CaSnN2 (I-42d) was studied in LDA, where its V/N equals 15.2 Å3/atom.

Within HSE12s, ZrVGe (P4/nmm, #129) is found to have a V/N of 16.6 Å3/atom.